First-principles data

triclinic C$_4$H$_6$O$_2$Se$_2$ [P$\bar{1}$] by r2SCAN+D3(BJ) => lowest optical phonon frequency at Γ (imaginary shown as negative) 43.01 cm^-1
rhombohedral CsNbO$_3$ [R3m] by GGA-PBEsol => lowest optical phonon frequency at Γ (imaginary shown as negative) 153.2 cm^-1, direction-averaged optical dielectric constant 4.955, isotropically averaged refractive index n(λ → ∞) 2.226, optical birefringence (extraordinary minus ordinary) -0.190